Simulation summary

PBEsol run on ZnO in F-43m, -3% uniaxial strain along [111] finished: cell parameter a = 4.534 Å, calculated density = 5.804 g/cc, average distance from each atom to its closest neighbor = 1.964 Å, minimum first-shell coordination distance d_min of O = 1.964 Å, d_max from O to its first coordination shell = 1.964 Å, average transverse strain = 0.933 % [measured: unstrained ZnO (hexagonal, P63mc): density 5.66 g/cm³; unstrained ZnO (zinc-blende, F-43m): a = 4.47 Å]